Simulation summary

Formula; System; Theory; Remark; Result
the gas-phase reaction Bi(OH)2 → Bi(OH) + OH; -; a collision-limit estimate on ωB97M(2)//PBE0-D3(BJ); not checked against measurements; "log10 of an upper bound on the high-pressure rate constant in s⁻¹ at 200 °C -12.5; log10 of an upper bound on the high-pressure rate constant in s⁻¹ at 300 °C -7.4; log10 of an upper bound on the high-pressure rate constant in s⁻¹ at 400 °C -3.8"
bare Ru(0001) surface; "HfI4 adsorbed on a full inhibitor layer of 3-hexyne (bound by hexyne → C6H9* + ½ H2; 3.2 per nm²), 1.57 nm² supercell"; r²SCAN+rVV10; not checked against measurements; adsorption energy for molecular (undissociated) adsorption, negative if favorable -0.59 eV
free pair of neutral magnesium and phosphorus atoms; lowest electronic state identified; scalar-relativistic r²SCAN; -; "splitting between the two lowest-energy electron configurations found (R = 0.4 Å) 0.03 eV; splitting between the two lowest-energy electron configurations found (R = 0.45 Å) 0.29 eV; splitting between the two lowest-energy electron configurations found (R = 1.4 Å) 0.61 eV; splitting between the two lowest-energy electron configurations found (R = 1.5 Å) 0.13 eV; splitting between the two lowest-energy electron configurations found (R = 1.6 Å) 0.31 eV; splitting between the two lowest-energy electron configurations found (R = 2 Å) 0.51 eV"
free pair of neutral yttrium and lead atoms; lowest-lying state found, central collision (b = 0), energy in the centre-of-mass frame; scalar-relativistic ωB97M-V; not checked against measurements; "distance of closest approach at 300 eV 0.991 Å; distance of closest approach at 1000 eV 0.738 Å; distance of closest approach at 3000 eV 0.535 Å"
tBuCOOH adsorbed on hydroxylated α-Al2O3(0001), with 15.3 bridging OH per nm²; 0.73 intact molecules per nm²; HSE06-D3//r²SCAN+rVV10; not checked against measurements; E_ads (negative for stable adsorption) -1.11 eV
elementary step CH3NCH2* + * → CH3NCH* + H* on C54-TiSi2(111) with Si termination; -; harmonic transition-state theory on optB88-vdW//rev-vdW-DF2; the same calculation in rev-vdW-DF2 missed its lab check on barriers; "log10 of the forward rate constant in s⁻¹ at 200 °C 4.6; log10 of the forward rate constant in s⁻¹ at 300 °C 6.0; log10 of the forward rate constant in s⁻¹ at 400 °C 7.1; 300 °C reverse rate constant per site at unit coverages, log10(k/s⁻¹) 6.6; common logarithm of the reaction probability per molecule striking the surface from the gas at 300 °C 0.0"
GeH4 adsorbed at the bare (10-10) facet of AlN; 1.08 intact molecules per nm²; r²SCAN+rVV10; "not checked against measurements; at best metastable, as a reacted form is lower in r2SCAN+rVV10"; E_ads (negative for stable adsorption) -0.57 eV
F⁻ + Sn(NH2)2⁺ ion-pair channel of gas-phase SnF(NH2)2 under electron impact; -; r²SCAN-D4//ωB97X-D3(BJ); not checked against measurements; minimum energy thermochemically required for the reaction at 0 K 8.38 eV